Simulation summary

crystal & system & method & remark & segregation energy from a substitutional site in bulk Cu (negative if bound) (most stable site) [eV] \\
\hline
Zn solute at a Σ7 (111) twist boundary in fcc Cu & one solute atom per 1.16 nm² & DFT-PBEsol & the same calculation in r2SCAN missed its lab check & -0.07 \\
Ta at the Cu(111)/α-quartz SiO2(0001) coincidence interface with O-terminated SiO2 & one solute atom per 0.66 nm², matched at 4:1 surface cells, rotated by 0°, SiO2 strained by 2.8% and 2.8% & DFT-PBEsol & not checked against measurements; an idealized interface, with no sites tried inside the SiO2; may depend strongly on the coverage & -2.82 \\